DFT results

crystal & symmetry & system & method & remark & isotropic component of the ⁹¹Zr hyperfine tensor [MHz] \\
\hline
HZO & Pc & tungsten-yttrium pair ($\mathrm{W_{Hf}}$–$\mathrm{Y_{Hf}}$), polar orthorhombic phase, Hf and Zr in alternate (001) planes, charge -1, spin 1, about C1 symmetry, nucleus: Zr with 7 O at 2.04 to 2.31 Å, 3.43 Å from the atom with the most spin & DFT-HSE06 & hardly checked against measurements for such a metal; the isotropic part is numerically unsure by about 3 MHz; the isotropic part lacks core polarization & -5.32 \\
baddeleyite (zirconia) & - & germanium-vacancy pair ($\mathrm{Ge_{Zr}}$–$\mathrm{Va_{O}}$), charge -1, spin 1/2, on the O site with 3 Zr at a mean 2.09 Å, about C1 symmetry, nucleus: Zr with 6 O at 2.03 to 2.19 Å, 3.5 Å from the atom with the most spin & DFT-HSE06 & the isotropic part is numerically unsure by about 3 MHz; the isotropic part lacks core polarization & -25.2 \\
zirconium silicate & I4$_{1}$/amd & vacancy-hydrogen pair ($\mathrm{Va_{O}}$–$\mathrm{H_{i}}$), charge -2, spin 1/2, about C1 symmetry, nucleus: Zr with 1 H at 1.87 Å and 6 O at 2.23 to 2.66 Å, with the most spin & r2SCAN on HSE06 geometries & hardly checked against measurements for such a metal; much of the isotropic part may be the PAW potential's error; the isotropic part is numerically unsure by about 3 MHz; the orbital term is left out, and may be large; the isotropic part lacks core polarization; in a test radical the isotropic part was over 25% off the all-electron value & 52.2 \\
wurtzite aluminum nitride & - & zirconium-vacancy pair ($\mathrm{Zr_{Al}}$–$\mathrm{Va_{N}}$), charge 0, spin 1, about Cs symmetry, nucleus: Zr with 4 N at 2.10 to 2.86 Å, part of the defect and with the most spin & r2SCAN on HSE06 geometries & hardly checked against measurements for such a metal; much of the isotropic part may be the PAW potential's error; the isotropic part is numerically unsure by about 3 MHz; the orbital term is left out, and may be large; the isotropic part lacks core polarization; in a test radical the isotropic part was over 25% off the all-electron value & -17.3 \\